First-principles data

* Cd2SSe in P4/mmm: PBE density of states within about 0.2 eV of the Fermi energy 0.102 states/eV per atom
* body-centered cubic Ir: revTPSS density of states within about 0.2 eV of the Fermi energy 2.407 states/eV per atom, maximum spin magnetic moment on a single atom 0.002 μ_B, energy relative to fcc 658.8 meV/atom
* Mg3Sb2P4 in P-43m, +3.6% biaxial strain in the (001) plane, other dimensions held: PBEsol density of states within about 0.2 eV of the Fermi energy 0.198 states/eV per atom, ΔE vs. the undeformed cell 21.58 meV/atom, average in-plane stress (σ<sub>xx</sub> + σ<sub>yy</sub>)/2 (tensile > 0) 3.593 GPa
* CoSi in No. 194: TPSS density of states within about 0.2 eV of the Fermi energy 0.812 states/eV per atom